Q: What does r2SCAN meta-GGA give for Na2Ti2NbTe5 [Pmm2]?
A: The decomposition energy (negative if stable) is 48 meV atom⁻¹ and the Fermi-level density of states is 0.21 per eV per atom.